DFT results

Crystal; Symmetry; Method; Result; expt.
CrIr6W; P-6m2, No. 187; r²SCAN; "partial DOS of W 5d states at EF per eV and W atom 0.37; partial DOS of Cr 3d states at EF per eV and Cr atom 0.97; partial DOS of Ir 5d states at EF per eV and Ir atom 0.53"; -
RhSr; Cmcm, No. 63; r²SCAN; "⟨q_Bader⟩(Sr) 1.28 e; ⟨q_Bader⟩(Rh) -1.28 e"; -
Ca3Sr4Zn; P4/mmm, No. 123; r²SCAN; mean atomic volume 44.1 A^3/atom; -
InPdRhZn; Pmmm, No. 47; r²SCAN; "Im ε_inter at ħω = 0.5 eV 59; Im ε_inter at ħω = 0.75 eV 41; Im ε_inter at ħω = 1 eV 27; Im ε_inter at ħω = 1.25 eV 21; Im ε_inter at ħω = 1.5 eV 19; Im ε_inter at ħω = 2 eV 16"; -
Rh2Sc2Zn; C2/c, No. 15; r²SCAN; "electric field gradient Vzz at Sc 3.02 ×10²¹ V/m²; EFG asymmetry parameter η at the Sc site 0.40; magnitude of the Sc quadrupole coupling constant 16.1 MHz; highest NQR transition frequency for Sc 3.39 MHz; electric field gradient Vzz at Rh -15.2 ×10²¹ V/m²; EFG asymmetry parameter η at the Rh site 0.60"; -
tetragonal diruthenium trisilicide; P-4c2, No. 116; r²SCAN; "hole eff. mass (ab plane) 0.74 m_e; hole effective mass along c 0.22 m_e"; Ru2Si3 (orthorhombic, Pbcn): hole mass = 7.5 m_e (derived from temperature dependence of transport, Hall mobility and Seebeck)
La3Pt2; R-3; r²SCAN; "unscreened intraband plasma energy 2.11 eV; lowest plasmon frequency 11.49 eV; localised surface plasmon Q factor (−ε1/ε2) for 633 nm light 0.64; αs (opaque sample) 39 %; luminous transmittance T_lum for a 10 nm thin film 37 %; width of the hyperbolic region 0.00 eV"; -
BaMo3O10 (barium trimolybdate); P21/c, No. 14; r²SCAN shifted to the HSE06 gap; "RI (long-wavelength limit) 2.20; ion-clamped dielectric constant 4.84; RI at 589 nm 2.28; long-wavelength birefringence 0.075; Δn(589 nm) 0.085; reciprocal dispersive power 20"; -
Ir3Mn; Pm-3m, No. 221; r²SCAN; density of electronic states at εF 0.95 per eV per atom; -
BaCaCl8Sr2; Pmmm, No. 47; r²SCAN+rVV10; "convex hull distance ΔE_hull 32 meV atom⁻¹; E_coh per atom 4.46 eV/atom; mass per unit volume 3.12 g/cm³"; -
Cu2HfTeSe2; C2/m; r²SCAN; elastic stiffness constant C46 0.7 GPa; -
LaPt2SrZn2; P-3m1, No. 164; r²SCAN; "Im ε_inter at ħω = 3 eV 9.2; Im ε_inter at ħω = 5 eV 4.2"; -
AsHfNb2; Cmcm, No. 63; r²SCAN; product of resistivity and electron mean free path along the least favourable axis 18.4 ×10⁻¹⁶ Ω m²; -
MgS6Sc5; C2/m, No. 12; r²SCAN; "absorption cross section per unit volume of a small sphere in water from 400 to 700 nm 47 μm²/μm³; absorption cross section per unit volume of a small sphere in water from 700 to 1350 nm 6.7 μm²/μm³"; -
BiSbTh; P4/nmm, No. 129; r²SCAN+rVV10; theoretical band gap with SOC 0.00 eV; -
Ga2SrZn2; I4/mmm, No. 139; r²SCAN; "⟨q_Bader⟩(Sr) 1.36 e; ⟨q_Bader⟩(Zn) -0.15 e; ⟨q_Bader⟩(Ga) -0.53 e"; -